When Mo3CuAl2 (Amm2, No. 38) is calculated with mBEEF, the electronic density of states near the Fermi level (within about 0.2 eV) is 0.750 states/eV per atom.
We ran PET-OMat-S (machine-learned potential) on YLaAgCu (F-43m) and found that its G_Hill is 15.86 GPa, its VRH Young's modulus is 43.70 GPa, its second-order elastic constant C11 is 81.88 GPa, its second-order elastic constant C12 is 48.08 GPa, its second-order elastic constant C44 is 15.21 GPa and its ν (Hill average) is 0.377.
We ran HISS+SOC on AuCu I and found that its softest optical mode frequency at q = 0 (negative if unstable) is 132.5 cm⁻¹.
As measured, unstrained ZnS (phase not stated) has a band gap of 3.6 eV (300 K). When ZnS (P3m1) (+2.4% biaxial strain in the (0001) plane) is calculated with evGW@r2SCAN, the computed E_gap is 3.7 eV.
We ran HSEsol on BaMgAl (I4/mmm, No. 139) and found that its bulk modulus B is 27 GPa.
When Ba3MgCd2O6 (C2, No. 5) is calculated with DFT (PBEsol), the G_Hill is 24.63 GPa, the VRH Young's modulus is 66.53 GPa, the maximum zone-centre phonon frequency ω_max of the modelled cell is 585.4 cm⁻¹, the E_mix (ref. BaMgO2 and BaCdO2, both P3121) is 1.430 meV/atom, the ν (Hill average) is 0.351 and the speed of sound (longitudinal, polycrystalline) is 4.318 km s⁻¹.
We ran PET-OMAD-S (machine-learned potential) on Cd2GeSiP4 (I-4, No. 82) and found that its cell volume per atom is 22 A^3/atom.
When HfCu (Pmma, No. 51) is calculated with r2SCAN meta-GGA, the electronic density of states near the Fermi level (within about 0.2 eV) is 1.287 states/eV per atom, the average Fermi velocity is 2.270 10⁵ m/s, the free-carrier plasma energy averaged over all directions is 4.023 eV and the product of resistivity and electron mean free path, averaged over directions is 9.381 10⁻¹⁶ Ω m².
When YSH (P6_3/mmc, No. 194) (-1% biaxial strain in the (11-20) plane) is calculated with r2SCAN meta-GGA, the strain energy per atom is 2.071 meV/atom and the mean in-plane normal stress in the tension-positive convention is -2.229 GPa.
We ran PET-OMat-S (machine-learned potential) on ordered InP0.8Sb0.2 (R3m, No. 160) and found that its formation energy per atom is -0.2 eV per atom.
When Al2B4N3P3 (C222, No. 21) (+3% uniaxial strain along [100]) is calculated with r2SCAN meta-GGA, the cell volume per atom is 10 A^3/atom.
We ran r2SCAN meta-GGA on HfZrCTe (P-6m2, No. 187) and found that its ρab (phonon-limited, 300 K) is 15.44 μΩ-cm, its ρph(300 K) along c is 23.52 μΩ-cm, its electron-phonon coupling constant λ is 0.178 and its average distance an electron travels between collisions at 300 K is 17.27 nm.
When Ca2Pd3Al (R-3m, No. 166) is calculated with DFT (PBEsol), the cell volume per atom is 18 A^3/atom.
We ran AM05 on Cr2Co (Fd-3m, No. 227) and found that its electronic density of states near the Fermi level (within about 0.2 eV) is 1.091 states/eV per atom.
When ZrTiPSe2 (P2/m, No. 10) is calculated with MACE-MPA-0 (machine-learned potential) (remark: doubtful: it includes the strain energy of another functional's geometry), the E_mix (ref. Ti2PSe2 and Zr2PSe2, both R-3m) is 14.70 meV/atom.
When NbSb4 (C2/c, No. 15) is calculated with DFT (PBEsol), the cell volume per atom is 27 A^3/atom.